Calculated properties

We ran HISS on the (110) surface plane of Sc-Zr-Zn compound Sc2ZrZn (No. 123) (thickness t = 4.5 Å) and found that its calculated energy gap is 0.00 eV.

When a neutral tellurium antisite on the copper site in copper cobalt telluride (CuCo2Te4) (No. 141) (28-site supercell, all Δμ = 0 relative to the elemental phases) is calculated with PBEsol, the formation energy is 2.55 eV.

When the (110) surface plane of scandium bismuth telluride (Sc3BiTe2) (No. 139) (thickness t = 11.7 Å) is calculated with HSEsol, the density of states within about 0.2 eV of the Fermi energy is 0.505 states/eV per atom.

We ran PET-MAD-S 1.6 (machine-learned potential) on V3Si4Ge2 (No. 5) and found that its transverse wave speed cT in a polycrystalline solid is 4.845 km/s and its ΘD (elastic) is 675.1 K.

We ran r2SCAN+D3(BJ)-ATM+SOC on In8PCAs6 (No. 38) (middle pair) (remark: doubtful: it includes the strain energy of another functional's geometry) and found that its pair interaction energy (negative = attractive) is -0.050 eV.

When calcium scandium boride (CaScB4) (No. 191) is calculated with LDA, the density of states within about 0.2 eV of the Fermi energy is 0.232 states/eV per atom.

We ran r2SCAN on the (100) surface plane of Fe-Rh-Pd compound Fe3RhPd2 (No. 65) (thickness t = 5.7 Å) and found that its WF is 4.63 eV.

We ran r2SCAN+SOC on ordered InP0.4As0.2Sb0.4 (No. 44) (remark: doubtful: it includes the strain energy of another functional's geometry) and found that its ΔEf is -0.30 eV atom⁻¹.

We ran r2SCAN on the (11-20) surface plane of gadolinium platinum phosphide (GdPtP) (No. 187) (thickness t = 4.1 Å) and found that its magnetic moment per atom is 2.37 μB per atom.

We ran r2SCAN+D3(BJ) on a neutral interstitial oxygen atom in Sn2HfS3Se3 (No. 146) (simulation box of 36 atoms) and found that its maximum host-atom displacement is 0.571 Å.

We ran HSE06+BSE on an atomically thin sheet of CuTeSeCl (No. 14) (1-layer) and found that its lowest direct exciton binding energy is 1.060 eV and its optical gap (lowest bright exciton) is 1.429 eV.

When gold replacing silver in sodium silver sulfide (NaAg3S2) (No. 227) (1/12 substitution) is calculated with MACE-MPA-0 (machine-learned potential), the substitution energy is 0.06 eV.

When the (010) surface plane of calcium manganese fluoride (CaMnF6) (No. 12) (thickness t = 11.4 Å) is calculated with HSE06, the ionization potential (IP) is 9.91 eV.

We ran v2-sregTM on the (010) surface plane of Sr-Ca-Ag compound SrCaAg3 (No. 63) (thickness t = 13.9 Å) and found that its WF is 2.96 eV.

When a neutral Li interstitial in Al5As4Sb (Imm2) (30-atom cell, from the pure elements) is calculated with PET-OMat-S+D3(BJ) (machine-learned potential), the formation energy is -0.36 eV.

We ran r2SCAN on the neutral carbon vacancy (site 4 of 4) in titanium niobium aluminum carbide (Ti5NbAl2C4) (No. 156) (simulation box of 48 atoms) and found that its density of states within about 0.4 eV of the Fermi energy is 0.355 states/eV per atom.

We ran PBEsol on Mo substituting for Ru in Ba2MgRuO6 (Fm-3m) (1 in 4) (remark: not the ground state) and found that its substitution energy is -5.01 eV.

We ran MACE-MPA-0 (machine-learned potential) on the (11-20) surface plane of Rh-Co-Al compound Rh2CoAl (No. 156) (thickness t = 4.0 Å) and found that its surface energy γ is 1.91 J/m².

We ran r2SCAN on the neutral indium vacancy in Nb-V-In compound NbV4In (No. 216) (24-site supercell, all Δμ = 0 relative to the elemental phases) and found that its formation energy is 4.59 eV.

We ran HSE12 on the (100) surface plane of Y5SiSe5 (No. 12) (thickness t = 12.1 Å) and found that its calculated energy gap is 0.00 eV.

When Mg16O4AsS11 (No. 8) is calculated with r2SCAN, the maximum spin magnetic moment on a single atom is 0.470 μ_B.

When manganese replacing tantalum (site 2 of 2) in 6R-TaSe2 (1/8 substitution) is calculated with rMS-RPBEl, the density of states within about 0.4 eV of the Fermi energy is 0.442 states/eV per atom, the spin polarization around the Fermi energy is -12.70 %, the total spin moment per cell is 2.462 μ_B and the maximum spin magnetic moment on a single atom is 3.348 μ_B.

When the (001) surface of UCuO4 (P21/c) (11.4 Å film) is calculated with PBEsol, the WF is 4.88 eV.

We ran SG4 on a neutral interstitial lithium atom in Pt3SeS3Te2 (No. 156) (simulation box of 36 atoms) and found that its density of states within about 0.4 eV of the Fermi energy is 0.330 states/eV per atom.

We ran PBEsol on Ag2InYBa2S2Se4 (No. 12) and found that its harmonic average of the effective mass of holes over crystal directions is 0.420 m₀, its Hill shear modulus is 25.33 GPa, its Hill-averaged Young's modulus is 65.32 GPa, its highest Γ-point phonon frequency of the simulation cell is 256.4 cm-1, its Poisson's ratio (Voigt–Reuss–Hill average) is 0.289 and its longitudinal wave speed cL in a polycrystal is 3.759 km/s.

When the (11-20) surface plane of Ca-Mg-Au compound CaMgAu2 (No. 166) (thickness t = 11.6 Å) is calculated with r2SCAN, the mean nearest-neighbor separation is 2.824 Å, the film thickness (nucleus to nucleus) is 9.257 Å and the shortest interatomic distance is 2.722 Å.

We ran r2SCAN+SOC on antimony replacing germanium in barium magnesium zinc germanide (BaMg2Zn2Ge2) (No. 166) (1/8 substitution) (remark: doubtful) and found that its substitution energy is -0.06 eV.

When the (110) surface of V2CoPd (P4/mmm) (5.5 Å film) is calculated with HSE12s, the calculated energy gap is 0.00 eV.

We ran r2SCAN on the (11-20) surface plane of Ca-Zn compound CaZn (No. 166) (thickness t = 8.7 Å) and found that its density of states within about 0.2 eV of the Fermi energy is 0.908 states/eV per atom.

We ran HISS+SOC on the (11-20) surface plane of cesium zinc arsenide (Cs4ZnAs2) (No. 166) (thickness t = 12.3 Å) (remark: doubtful: it includes the strain energy of another functional's geometry) and found that its surface energy γ is 0.21 J/m².

When the Ta-W-Mo compound TaW5Mo2 (No. 55) is calculated with r2SCAN, the density of states within about 0.4 eV of the Fermi energy is 0.417 states/eV per atom.

We ran rev-vdW-DF2 on the neutral sulfur vacancy (site 1 of 4) in GeSb2S4 (No. 160) (28-site supercell, all Δμ = 0 relative to the elemental phases) (remark: doubtful: the cell, or its vacuum, may be too small for this result) and found that its formation energy is 1.84 eV.